Simulation summary

[r²SCAN] C on O's site with added H near the interface of amorphous HfO2 on amorphous In3GaZn2O8, 6.4 Å into the amorphous In3GaZn2O8 from interface 2 (remark: one site in one model; includes a wider rearrangement of the stack; the passivant doesn't stay bonded at the defect; not checked against measurements): hydrogen binding energy with respect to interstitial H 6.3 Å into amorphous In3GaZn2O8 (positive = bound), Fermi level at the valence-band maximum of amorphous In3GaZn2O8 = 0.53 eV, energy to release H to an interstitial site 6.3 Å into amorphous In3GaZn2O8, Fermi level at the CBM of amorphous In3GaZn2O8 = 0.53 eV